Simulation summary

Formula; System; Functional; Remark; Log10 of the rate constant of the reaction from the adsorbed state in s⁻¹ (250 °C)
bare Cu(111); "reaction [C6H5N]H* + Al(iBu)3 → [C6H5N]Al(iBu)2* + isobutane (Al(iBu)3 = triisobutylaluminium) at a full inhibitor layer of aniline (bound by aniline → C6H6N* + ½ H2; 5.4 per nm²), less one molecule per cell,, 1.48 nm² cell, gas at 10 Pa"; transition-state theory on rev-vdW-DF2//r2SCAN+rVV10; "not checked against measurements; a lower path may exist; from a constrained structure, not a true saddle; with estimated vibrations"; -18.5